First-principles data

With r2SCAN+rVV10, we obtain for cubic BaF2(111) on a cubic PbS(111) substrate an ideal work of separation of 0.283 J m⁻², a shortest distance across the interface of 3.10 Å and an interface dipole (ID) of -0.122 eV.